First-principles data

## c-Si, Al_Si, q = -1
PBEsol results
direction-independent on-site spring constant k of aluminum: 11.1 eV/Å²

## ZB InAs, Al_In, uncharged
PBEsol results
remark: the host's gap nearly or wholly closes in this functional
direction-independent on-site spring constant k of aluminum: 8.2 eV/Å²

## AlSb (No. 216)
r²SCAN results
direction-independent on-site spring constant k of aluminum: 8.2 eV/Å²

## zinc-blende AlP (F-43m)
PBEsol results
direction-independent on-site spring constant k of aluminum: 10.8 eV/Å²